First-principles data

Task: estimate the r2SCAN+rVV10 result for a free-standing (-111) film of 6 cation layers cut from monoclinic (P21/c) HfO2 (bare, doped with 2 In for Hf and 1 O vacancy per 44 Å² cell, dopants in the second cation layer) (remark: this method missed its lab check; includes a move of the O vacancy to the surface).
Answer: segregation energy from the film's middle (negative if favorable) -0.353 eV per In

Q: What does r2SCAN+rVV10 give for a vacuum-separated Hf0.5Zr0.5O2 (-111) slab containing 6 cation layers and constructed from the monoclinic structure (space group P21/c) (Hf and Zr on alternating cation planes, unpassivated surfaces, 2 In_Hf and 1 V_O per 44 Å² supercell, dopants in the first (outermost) cation layer) (remark: this method missed its lab check)?
A: The segregation energy from the film's middle (negative if favorable) is -0.956 eV per In.